Calculated properties

crystal  symmetry  system  functional  D(E) averaged from about 0.4 eV below to about 0.4 eV above EF [states/eV per atom]
monoclinic Al3 C3 Hf4 Ti2  C2/c  neutral Al antisite on the Ti site, simulation box of 24 atoms  LDA  0.412